GaIn5N6 (P3m1), neutral Vac_N (site 6 of 6), 36-atom supercell, elemental reference states
functional: PBEsol+D3(BJ)
remark: doubtful: it includes the strain energy of another functional's geometry
formation energy: 1.76 eV

BiSc2O4Cl (P4/mmm), neutral Vac_Cl, 32-atom supercell, elemental reference states
functional: DFT-PBEsol
formation energy: 4.34 eV